When rock-salt MgO ((111) film clamped to the lattice of VN, space group R-3m, pseudocubic axes a ≤ b ≤ c, single domain at 0 K and fixed strain) is calculated with r2SCAN+rVV10 with PBEsol's Born charges and ε∞ (remark: not checked against measurements; r2SCAN+rVV10 misses the rise in permittivity seen in real (Be,Mg)O films), the mean static relative permittivity is 8.57, the out-of-plane static κ is 8.61, the zero-frequency relative permittivity along a is 8.57, the static dielectric tensor component εbb is 8.57 and the static permittivity εc is 8.57.
We ran DFT (r2SCAN) on aluminum and niobium co-doped HfO2, monoclinic P21/c polymorph, 3.12% and 3.12% of cation sites respectively (cell and ions relaxed to zero stress, single Hf30AlNbO64 SQS cell) and found that its mean static dielectric constant at fixed strain is 18.2, its smallest principal component of the clamped static dielectric tensor is 15.0, its middle eigenvalue of the static dielectric tensor at fixed strain is 18.9 and its highest principal component of the static clamped-strain permittivity is 20.7.
We ran r2SCAN+rVV10 on tetragonal (P42/nmc) ZrO2 with Ca on 3.12% of the cation sites and compensating vacancies on 1.56% of the O sites (clamped to the polar phase's (111) plane at +2% biaxial strain, in its own lowest orientation, one quasi-random Zr31CaO63 cell) (remark: this method missed its lab check; the tetragonal cell is distorted, and is tetragonal only on average) and found that its mean static dielectric constant at fixed strain is 41.6, its static permittivity normal to the film at fixed strain, with its fourfold axis at about 55° to the film's normal is 29.8, its smallest principal component of the clamped static dielectric tensor is 20.6, its middle eigenvalue of the static dielectric tensor at fixed strain is 37.4 and its highest principal component of the static clamped-strain permittivity is 66.9.
We ran r2SCAN+rVV10 on polar o-Hf0.5Zr0.5O2 with 6.25% of the cations replaced by Yb and 1.56% of the O sites left vacant as compensation (cell and ions relaxed to zero stress, single Hf15Zr15Yb2O63 SQS cell) and found that its mean static dielectric constant at fixed strain is 22.6, its static dielectric constant along the long a axis at fixed strain is 19.7, its static dielectric tensor component ε22 at constant strain is 23.9 and its ε33^S (static, polar axis c) is 24.3.